First-principles data

## ZnMgGeSe4 in I-4, with the lattice vectors of ZnCdGeSe4
PBEsol results
static dielectric constant: 9.4

## BeCdZnMgSe4 in I-4
GW (G0W0 from r2SCAN) results
calculated band gap: 3.26 eV